Simulation summary

Calculations on a substitutional bromine impurity at the oxygen site in iridium(IV) oxide (space group P42/mnm) (on 1 of 16 sublattice sites) with SevenNet-l3i5 (machine-learned potential) yield a substitution energy of 3.70 eV.
Calculations on a substitutional niobium impurity at the molybdenum site in TaMoS4 (space group P-6m2) (on 1 of 4 sublattice sites) with GGA-PBEsol (remark: doubtful: it includes the strain energy of another functional's geometry) yield a substitution energy of -0.62 eV.